First-principles data

| formula | symmetry | case | theory | result |
|---|---|---|---|---|
| arsenopyrite-type RhSb2 | - | (0 1 0) facet | r²SCAN+rVV10 | surface energy σ 1.29 J m⁻² |
| K2Na2GaVN4 | P2/c | - | r2SCAN | volume per atom 15.4 Å3/atom |
| NaYS2 | R-3m | - | r²SCAN+rVV10 | closest approach in energy of the next band to the lowest conduction band in the vicinity of the CBM 2.69 eV; m*_e along the lightest axis 0.50 m₀; effective electron mass m_n* in the direction of largest mass 0.70 m₀; splitting between the spin-up and spin-down conduction band minima 0.00 eV; energy separation to the next conduction band at the CBM 3.16 eV; minimum VB1–VB2 splitting over states near the VBM 0.00 eV |
| Ru2In3 | I4/mmm, tetragonal | - | r²SCAN+rVV10 | bulk elastic modulus 140 GPa |
| ScNb2Os4Al | P4/mmm, tetragonal | (1 1 1) facet | r2SCAN | surface energy σ 3.10 J m⁻² |
| ScAlTe3 | Cmc2_1, orthorhombic | - | HSE06+D3 | volume per atom 29.4 Å3/atom |
| K24AgBi7Cl48 | P-1 | - | HSEsol | volume per atom 31.1 Å3/atom |
| CaSn3Te4 | I-43m, cubic | - | HSE06 | calculated direct band gap 1.13 eV; calculated band gap with SOC 0.99 eV |